Simulation summary

formula & space group & case & experiment & functional & result \\
\hline
CaRhSi$_{2}$ & Cmcm & - & - & isotropic Eliashberg theory in PBEsol & superconducting temperature by isotropic Eliashberg theory 4.2 K \\
BiF$_{6}$Xe$_{2}$Y & Fm$\bar{3}$m & - & - & r2SCAN & formation energy -2.63 eV per atom \\
Lu$_{3}$Th & Pm$\bar{3}$m & - & - & r2SCAN & net magnetic moment 0.00 μB per atom \\
Hf$_{5}$Ni$_{3}$Sb$_{5}$Tc$_{2}$ & C2 & - & - & r2SCAN & spin polarisation of the current, negative for the minority spin 0.0 %; lowest plasma frequency of any direction 1.25 eV; highest plasma frequency of any direction 1.39 eV; resistivity times mean free path 42.7 10⁻¹⁶ Ω m²; resistivity times mean free path, along the best axis 40.9 10⁻¹⁶ Ω m²; resistivity times mean free path, along the worst axis 46.6 10⁻¹⁶ Ω m² \\
Hf3GeO8 & I-42m & - & - & r2SCAN, for one domain at 0 K & size of the longitudinal piezoelectric coefficient d along c 0.0 pC/N \\
beryllium carbonate & Cc & - & - & r2SCAN+rVV10 & density 2.60 g/cm³; energy above competing phases 84 meV/atom; cohesive energy 6.03 eV/atom \\
BeNaPSi$_{2}$ & P3m1 & - & - & r2SCAN, of the electrons alone & refractive index 3.078; birefringence 0.315 \\
AlAs$_{4}$CuSi$_{2}$ & I$\bar{4}$ & temperature: 300 & - & Boltzmann equation in r2SCAN & mean lattice thermal conductivity in r2SCAN at 300 K 31.1 W/(m K) \\
NaMgPtH6 & F-43m & - & - & a learned potential, on a structure that the potential relaxed and DFT didn't & volume by a learned potential, on a structure that it relaxed and DFT didn't 8.62 Å³ per atom; formation energy by a learned potential, on a structure that it relaxed and DFT didn't -0.171 eV per atom; energy above rivals by a learned potential, on a structure that it relaxed and DFT didn't 148 meV per atom \\
Cs2SnTe5 & I4/mcm & - & - & HSE06 & calculated band gap 1.27 eV \\
MgZrN2 & R-3m & - & - & PBEsol & formation energy -1.49 eV per atom \\
BBaGaO$_{4}$ & P3 & - & - & PBE0 & volume 14.6 Å³ per atom \\
MgB4 & C2/m & - & MgB4 (Pnma): formation enthalpy = -25.1 kcal/mol, or -0.218 eV/atom (298 K, high-temperature equilibrium) & r2SCAN & formation energy -0.16 eV per atom \\
AlB & P6$_{3}$/mmc & - & - & r2SCAN, for the best-conducting or the mean polarisation & energy of the lowest plasmon for the best-conducting or the mean polarisation 5.43 eV \\
PSCl & P21/c & - & - & HSE06+D3 & net magnetic moment 0.00 μB per atom \\
Br$_{6}$Cd$_{3}$Hg$_{3}$Sb$_{2}$ & P$\bar{3}$m1 & temperature: 300 & - & Boltzmann equation in PET-MAD, on a structure that the potential relaxed and DFT didn't & share of the lattice thermal conductivity that is tunnelling between modes at 300 K by the Boltzmann equation in a learned potential 17 %; share of the heat-carrying phonons' scattering that is by four-phonon collisions at 300 K by the Boltzmann equation in a learned potential 14 %; free path beyond which half of the heat is carried at 300 K by the Boltzmann equation in a learned potential 14.4 nm \\